DFT results

[HSE06 hybrid DFT] substitutional Cl at the O site in an amorphous HfO2 stack between TiN(001) electrodes with 5.2 extra O/nm², 2.3 angstrom from the electrode's outer atomic plane at interface no. 1, bonding partners 1 Hf and 1 Ti, 8.6×10¹³ per square centimetre (remark: one site in one model; only its sign was checked against measurements): shift of the electron barrier (positive if the effective work function rises) = -0.05 eV
[LAK] titanium incorporated in place of zirconium in an orthorhombic Hf0.5Zr0.5O2 thin-film stack contacted on both sides by TiN(111), 2.8 Å from the electrode's outermost atomic layer at interface 1, bonded to 6 O, 6.3×10¹³ cm⁻² (remark: one site in one model; includes another atom's leaving its site; the oxide holds a little charge at the Fermi level; only its sign was checked against measurements): shift of the electron barrier (positive if the effective work function rises) = 0.06 eV
[r2SCAN meta-GGA] carbon on nitrogen's site in a stack of monoclinic ZrO2(010) sandwiched between TiN(001) electrodes with 5.5 more oxygen atoms per nm², electrode termination layer at interface 1, number of Ti neighbours = 5, sheet density 9.2×10¹³/cm² (remark: one site in one model; only its sign was checked against measurements): shift of the electron barrier (positive if the effective work function rises) = 0.06 eV
[DFT (PBEsol)] an N vacancy in a stack of amorphous HfO2 between TaN(001) electrodes, in the electrode's outer plane at interface 1, at a site bonded to 1 Hf + 5 Ta, 8.0×10¹³ per cm² (remark: one site in one model; only its sign was checked against measurements): shift of the electron barrier (positive if the effective work function rises) = -0.09 eV
[DFT (PBEsol)] interstitial O atom in a stack of orthorhombic Hf0.5Zr0.5O2 sandwiched between W(001) electrodes, embedded 2.9 Å in the electrode at interface 1, 7.5×10¹³ cm⁻² (remark: one site in one model; the oxide holds a little charge at the Fermi level; only its sign was checked against measurements): shift of the electron barrier (positive if the effective work function rises) = -0.01 eV
[LAK] interstitial O in a stack of monoclinic HfO2(010) between W(110) electrodes, 1.7 Å from the electrode's outer plane at interface 1, 9.4×10¹³ per cm² (remark: one site in one model; only its sign was checked against measurements): shift of the electron barrier (positive if the effective work function rises) = 0.09 eV
[r2SCAN meta-GGA] C_O in the TiN(001)/a-Al2O3/TiN(001) stack, 2.1 angstrom from the electrode's outer atomic plane at interface no. 1, bonding partners 3 Al and 1 Ti, 8.6×10¹³ per square centimetre (remark: one site in one model; includes a wider rearrangement of the stack; only its sign was checked against measurements): shift of the electron barrier (positive if the effective work function rises) = 0.32 eV